Calculated properties

With PBEsol ΔSCF on HSE06 geometries, we obtain for an Al atom (bonded to 5 O at 1.81 to 2.05 Å; 1.8 Å from the defect's centre; 1.7 Å into the amorphous Al2O3 from the interface) at an O vacancy (charge +1; spin moment 1 μB; 0.1 Å into the amorphous Al2O3 from the interface) in a stack of a-ZrO$_2$-coated a-Al$_2$O$_3$ (remark: atoms' shifts narrowly missed their lab check; one small model of the interface; atoms move off their sites; the defect has rebonded away from its first site; the frozen core made Al's shifts 12% off in test molecules) an initial-state part of the defect-induced Al 2p BE shift (same atom, with vs. without the defect) of 0.41 eV and a final-state contribution to the Al 2p core-level shift relative to the same atom without the defect of -0.03 eV.